Simulation summary

Compound & Space group & System & Method & Remark & Result \\
\hline
a-InGaO (In:Ga = 1:2) & - & Ga atom (bonded to 4 O; 2.49 Å from the defect) at interstitial H (charge -1; as H on metal; nearest metals In at 1.8 Å, Ga at 2.3 Å, Ga at 2.5 Å, In at 3.0 Å and In at 3.1 Å) & HSE06 on r2SCAN geometries & such values missed their lab check; a learned potential made the glass; usually not the lowest form at this charge & nuclear quadrupole coupling constant C_Q of ⁷¹Ga 20.4 MHz \\
4H-polytype SiC, (0001) surface with bilayer steps, remaining dangling bonds terminated by H & - & reaction H(g) + NH2* → NH* + H2(g) (abstraction by a radical) at a surface C atom at a step's edge, adjacent C-H group, surface supercell of 2.62 nm² & RPBE//r2SCAN+rVV10 & r2SCAN+rVV10 missed its lab check on barriers & activation barrier from the adsorbed state 0.04 eV; apparent activation energy (TS relative to the separated reactants) 0.05 eV; reverse barrier from the adsorbed products 0.78 eV; overall barrier height, largest energy difference between any state and a later, higher one, counting desorption 0.05 eV \\
dissociation of adsorbed SiH3CH3 into adsorbed SiH2CH3 and H on the Cl-covered, Si-terminated CoSi2(111) surface (9.9 Cl nm⁻²) & - & slab cell with a surface area of 1.12 nm² & harmonic transition-state theory on RPBE//rev-vdW-DF2 & the surface itself rearranges; the layer has a lower arrangement that the search missed; the layer rearranges into a higher form than its reference, and a lower one may exist; may include a further rebuilding of the surface; the reactant is unbound in this method, so this means little & log10(k1/s⁻¹), forward step, T = 200 °C -24.3; log10(k1/s⁻¹), forward step, T = 300 °C -18.2; log10(k1/s⁻¹), forward step, T = 400 °C -13.9 \\
t-HfO2 (P42/nmc) doped with N and H at 1.56% and 1.56% of the anion positions, respectively & - & Hf32O62NH cell at its equilibrium lattice parameters & LDA & not checked against measurements & mean optical dielectric constant 5.31 \\
TiN & Fm-3m & Sb substitutional on N, rich limits from the elemental reference phases or the onset of spontaneous vacancy formation, neglecting secondary compound phases & PBEsol on r2SCAN geometries & not checked against measurements & solution energy of Sb under Ti-rich conditions, relative to bulk Sb 8.12 eV; solution energy of Sb under N-rich conditions, relative to bulk Sb 10.66 eV \\
c-BN & - & Be substitutional on B neighboring a Be substitutional on B, spin-1/2 center with charge -1 and roughly C_2v symmetry & DD-PBE0 on HSE06 geometries & - & net spin magnetization summed over all B sites -0.01 electrons; net spin magnetization summed over all Be sites 0.05 electrons; net spin magnetization summed over all N sites 0.96 electrons \\
GaAl3P4 & P-43m & Pb substitutional on Ga, ordered phase of the alloy & r2SCAN & this charge state isn't settled & lead Bader net charge at a total defect charge of +1 0.75 e; lead Bader net charge at a total defect charge of -1 0.65 e \\
the gas-phase abstraction Ni(tmeda)Cl2 + Cl → Ni(CH3N(CH3)CH2CHN(CH3)CH3)Cl2 + HCl & - & tmeda: tetramethylethylenediamine & transition-state theory with Eckart tunneling on ωB97M-V//ωB97X-D3(BJ) & not checked against measurements; spin-contaminated; part of the path wasn't followed, so the barrier may be higher; overstated, as the saddle lies below the reactants & high-pressure-limit log₁₀(reaction efficiency per collision) at 100 °C 0.0; high-pressure-limit log₁₀(reaction efficiency per collision) at 200 °C -0.2; high-pressure-limit log₁₀(reaction efficiency per collision) at 300 °C -0.5; high-pressure-limit log₁₀(reaction efficiency per collision) at 400 °C -0.8 \\
Zr/β-Mo2N(001) (single adatom, clean surface) & - & - & rev-vdW-DF2 & the same calculation in r2SCAN+rVV10 missed its lab check on metal adatoms & adsorption energy referenced to the isolated gas-phase atom (negative if bound) -5.796 eV \\
As dangling bond backed by one each of As, Ga and In, with an O atom added, near the interface of Al2O3 on As-terminated In0.5Ga0.5As(001) & - & interface 1 (Al2O3 on the upper As-terminated In0.5Ga0.5As(001) face), 0.9 Å into the In0.5Ga0.5As & HISS & one site in one model; a lower structure may be missing; the passivant also bonds to other atoms; the passivant doesn't stay bonded at the defect; the defect moves or rebonds away from this site; the same calculation in HSE06 missed its lab check & -1/-3 CTL relative to the In0.5Ga0.5As VBM 0.56 eV \\
gas-phase addition pathway from OsO4 + HI to OsO3(OH)I & - & - & PW6B95-D3(BJ)//ωB97X-D3(BJ) & not checked against measurements & H(TS) − H(separated reactants) at 298 K on the singlet (S = 0) surface 79.0 kJ/mol \\
Al(CH3)2Cl* + RuCl2(CO)3* -> Al(CH3)2Cl2* + RuCl(CO)3* on Al/Ru-terminated RuAl (110) & - & - & RPBE//rev-vdW-DF2 & a lower minimum lies just before the saddle; only an estimate, as no saddle converged; further bonds break past the saddle & transition-state energy relative to the separately adsorbed reactants 0.24 eV \\
amorphous SiO2 with a surface OH density of 4.1 nm⁻² & - & band of the O-H stretch of hydrogen-bonded OH bonded to Si (the lower in wavenumber of 2 such; one mode per cell) at the reacting site before the step O-H* + SiMe3(NEt2) → O-SiMe2(NEt2)* + CH4, 1.5 nm² per periodic cell & r2SCAN+rVV10 & one small patch, and a learned potential made the glass & bond length averaged over the stretching bonds 0.978 angstrom; k∥ (Cartesian, interatomic, along the bond) 41.0 eV/Å²; H···O hydrogen-bond length 1.68 angstrom \\
Si-N bond breaking by H2O (NH3-assisted, aqueous, Si3N4 cluster model Si(NHSiH3)2(NH2)-NH2) & - & 3 added explicit waters, c(etchant) = 1 mol/L, along the associative path & ωB97M-V/SMD//B3LYP-D4 & this method missed its lab check; ωB97M-V's Si-N barriers are far below those from measured etch rates & gas-phase ΔEel part of the activation Gibbs energy at 25 °C -11.2 kJ/mol; solvation contribution to the Gibbs free energy of activation (implicit solvent, 25 °C) 5.9 kJ/mol; ΔZPE‡ at 25 °C 12.5 kJ/mol; thermal enthalpy component of the free energy barrier at 25 °C -8.5 kJ/mol; entropic barrier −TΔS‡ at 25 °C 73.6 kJ/mol \\
a-InZnO (In:Zn = 1:3) & - & O atom (bonded to 1 In and 3 Zn; 3.33 Å from the defect) at two interstitial H from a split H2 (charge 0; as one H on metal and a hydroxyl; the metals nearest to either H are Zn at 1.6 Å, Zn at 1.7 Å, Zn at 2.5 Å, Zn at 2.5 Å and In at 2.7 Å) & r2SCAN & not checked against measurements; a learned potential made the glass; includes a lasting rearrangement of the glass; with the core hole its sign may differ & initial-state O 1s core-level binding energy shift relative to the O average in the defect-free film -0.22 eV; ΔEB(O 1s, initial state) with respect to the same site in the defect-free cell 0.06 eV \\
hydroxylated monoclinic-phase HfO2 (-111), OH site density 2.3 per nm² terminal plus 2.3 per nm² bridging & - & reaction O-H* + V(NMe2)4 → O-V(NMe2)3* + HNMe2 (first ligand exchange), in-plane supercell area 1.31 nm² & r2SCAN+rVV10 & this method missed its lab check on barriers; a lower path may exist & activation barrier from the adsorbed state 0.30 eV; apparent activation energy (TS relative to the separated reactants) -1.18 eV; reverse barrier from the adsorbed products 0.97 eV \\
single vanadium atom on the (100) face of rhodium & - & - & r2SCAN+rVV10 & the program warned about an electronic state & energy change on exchange with a top-layer atom -0.141 eV \\
Mo(110) with no preadsorbed species & - & band of the symmetric C-H stretch of CH3 bonded to O (one mode per cell) at the reacting site before the step OMe* → H2C=O* + H* (earlier: OMe is adsorbed alone), 1.1 nm² per periodic cell & rev-vdW-DF2 & - & bond length averaged over the stretching bonds 1.101 angstrom \\
free-standing defect-free H-phase MoS2 monolayer with one Ag adatom, at 2% biaxial tensile strain & - & at its most stable site & r2SCAN+rVV10 & - & out-of-plane distance from the center plane of the sheet 3.45 angstrom; electrons lost by Ag according to Bader charge analysis 0.41 e; μ_Ag (Hirshfeld) 0.24 Bohr magnetons; net spin moment 1 Bohr magnetons; closest Ag–S distance 2.65 angstrom \\
V_O–H complex near the a-ZrO2/a-Al2O3 interface & - & 0.1 Å into the a-Al2O3 from interface 1 & HSE06 & one site in one model; this method missed its lab check & isotropic Zr-91 hyperfine coupling constant of the atom with the largest spin density, charge state 0 56.1 MHz \\
gas-phase dissociative electron attachment e⁻ + SbH(NEtMe)2 → Sb(NEtMe)2⁻ + H & - & - & CCSD(T)//ωB97X-D3(BJ) & not checked against measurements & thermodynamic threshold (T = 0 K) 1.57 eV \\
parallel-plate capacitor of wurtzite-type AlN(0001) with both Pt(111) plates grounded & - & 8 cation planes thick, fcc Pt strained to fit the film, abrupt single-domain model, with 1/3 N removed for each outermost cation at its top interface, polarized away from the top interface & LDA on r2SCAN+rVV10 geometries & not checked against measurements; an electrode reconstructed & out-of-plane electric field E_film (negative if opposed to the polarization P) 2.7 MV/cm \\
Ta5N6 & P63/mcm & V_N–O complex, O adjacent to 5 Ta and 1 N & PBEsol on rescaled r2SCAN geometries & not checked against measurements; the real crystal is probably full of vacancies, unlike this ideal one & binding energy of interstitial oxygen to the vacancy excluding ZPE (positive for attraction) 4.74 eV; trapping energy of interstitial oxygen at the vacancy (positive if trapping is favourable, including r2SCAN zero-point energy) 4.77 eV \\
a Si dangling bond (backed by two O and one Si) near the interface of SiO2 on Si(110) & - & 1.4 Å into the amorphous SiO2 from interface 1, total charge 0, reaction: Si-Cl + H2O → Si-OH + HCl & r2SCAN + harmonic transition-state theory & one path at one site in one model; a higher saddle may be missing; only H's modes are counted, with one too many at the saddle; no tunnelling; not checked against measurements & hydrogen-to-deuterium isotope effect on the forward reaction rate at 125 °C 1.0; hydrogen-to-deuterium isotope effect on the forward reaction rate at 400 °C 1.0; reverse H/D kinetic isotope effect at 125 °C 0.5; reverse H/D kinetic isotope effect at 400 °C 0.7 \\
NiSi & Pnma & random distribution of Cl on the Si sublattice, 6% of Si sites, equivalent to 3.1 per 100 total lattice sites, no thermal vibrations, isotropic average & PBEsol + Kubo-Greenwood & - & ρ0 80.2 μΩ-cm; ρ_res/c (c = defect concentration) 26 μΩ cm per % of sites \\
near-interfacial V_O in an amorphous Al2O3/SiO2 bilayer, both layers amorphous & - & 0.9 Å into the amorphous SiO2 from interface 1, total charge 0, reaction: Si-Si + a free H atom → Si• + H-Si, or a bridge of H & HISS & one path at one site in one model; the reactants have a lower arrangement; not checked against measurements & ΔE‡ (forward) 0.11 eV; reaction energy, ΔE -0.22 eV \\
aqueous conversion of [Cu(C5H10NO2S)(H2O)3]⁺ (octahedral, doublet, ligand bound by 1 amine N, 1 carboxyl O and 1 thioether S) to [Cu(C5H10NO2S)(H2O)4]⁺ (octahedral, doublet, ligand bound by 1 amine N and 1 carboxyl O) & - & balanced by liquid water; ligand, in any protonation state: L-methioninate & LC-ωPBE-D3(BJ)/SMD//B3LYP-D4 with no outer waters & not checked against measurements & standard ΔG at 25 °C 26.4 kJ/mol \\
Cu & Fm-3m & self-supporting film (orientation (110), thickness 1.14 nm), 9 layers of atoms, upper face decorated with ordered oxygen adatoms (5.5 nm⁻²), J ∥ [001], T = 300 K & PBEsol on rescaled r2SCAN geometries & not checked against measurements & width-normalized ballistic conductance 9.23 G₀/nm; Sharvin conductance per unit cross section GSh/A 0.630 ×10¹⁵ S/m²; ballistic conductance per area normalized to the bulk value 0.564; (σ/τ)/(σ/τ)_bulk at equal constant τ 0.325; G_bal/G_bal,clean along the same crystal direction 0.650 \\
Al vacancy near the interface of pseudomorphic Al0.5Ga0.5N on GaN(0001) & - & interface 1 (Ga-polar (0001) GaN vs Al0.5Ga0.5N), 4.1 Å into Al0.5Ga0.5N, 4 N nearest neighbours & r2SCAN & one site in one model; the same calculation in HSE06 missed its lab check & disproportionation energy U_eff for 2 D^q → D^(q+1) + D^(q−1), q = -1 0.44 eV; disproportionation energy U_eff for 2 D^q → D^(q+1) + D^(q−1), q = -2 0.24 eV \\
B-Nb2O5 & C2/c & Pt on Nb's site & HSE06 & spin-orbit coupling matters here, and is left out; less sure for a partly filled d or f shell; a charge may not be stable; the host's gap is unsure & (2+/1+) double donor level above the valence band 0.88 eV; (2+/1+) double donor level below the conduction band 3.21 eV; (1+/0) donor level above the valence band 0.88 eV; (1+/0) donor level below the conduction band 3.20 eV \\
bixbyite In2O3 & Ia-3 & Zn on In's site next to Zn on In's site, in its lowest form at each charge & HSE06 & the pair may not be bound; not checked against measurements & relaxation volume for q = -2, EF at the VBM -5.0 Å^3; trace of the relaxation volume tensor for q = -2, EF at the CBM -16.9 Å^3; (dE_f/dε_∥)_min over orientations, (001) biaxial strain, tension positive, q = -2, EF = E_VBM 52 meV/%; largest (most positive) strain derivative of the formation energy among defect orientations, (001) biaxial tension, charge state -2, Fermi level at the valence band maximum 58 meV/%; strain sensitivity of the defect formation energy under [110] uniaxial tensile stress, signed minimum over orientations (q = -2, Fermi level at VBM) 9 meV/%; max. dE_f/dε over orientations (uniaxial stress ∥ [110], tensile ε > 0, q = -2, EF = E_VBM) 26 meV/% \\
monoclinic ZrO2 & P21/c & Y on Zr's site, net spin 2 μB at charge +1 and 1 μB at charge 0, in a metastable form at charge 0 & HSE06 & the same atoms are lower as another defect; the host also self-traps holes; such energies were too low in their lab check & vertical photoionization energy for hole emission from charge state +1 1.74 eV \\